Calculated properties

AuCu3-type YTl3(111) surface was studied in r²SCAN, where its work function equals 3.78 eV. ScSn3 [#221] was studied in r²SCAN+rVV10, where its cell volume per atom equals 23.9 Å3/atom. Ca3Pd2Ga9(130) surface [#71] was studied in r²SCAN+rVV10, where its surface energy equals 1.24 J/m^2. Co3Sn5Si [#12] was studied in r²SCAN (remark: the magnetic order is undecided), where its maximum atomic magnetic moment μ_max equals 0.82 Bohr magnetons, its spontaneous magnetization equals 0.10 T, its modulus of the electron spin polarization P(EF) equals 3 % and its magnetic energy difference ΔE = E_other − EFM (lowest-energy other order) equals 3 meV per magnetic atom. Within r²SCAN, La2Pd6As [Fm-3m] is found to have a cell volume per atom of 19.4 Å3/atom. Within r²SCAN, Li6WN4 [P42/nmc] is found to have a density of 4.31 g/cm3 and a cohesive energy Ec of 4.23 eV per atom. iron(II) oxide (FeO) [#12] was studied in HSE, where its calculated electronic band gap equals 2.29 eV. The (013) surface of Ti3Nb13 [Amm2] was studied in r²SCAN, where its surface energy equals 2.27 J/m^2. CuGe2N3 [Cmc21] was studied in r²SCAN, where its cell volume per atom equals 11.2 Å3/atom. K2Ag2SnTe4 [Fmm2] was studied in r²SCAN+rVV10, where its formation energy from the elements equals -0.59 eV per atom. rock-salt yttrium monosulfide(100) surface [#225] was studied in r²SCAN, where its surface energy equals 0.65 J/m^2. The (20-21) surface of Sc2Ni3Ru [P63/mmc] was studied in r²SCAN, where its surface energy equals 2.09 J/m^2.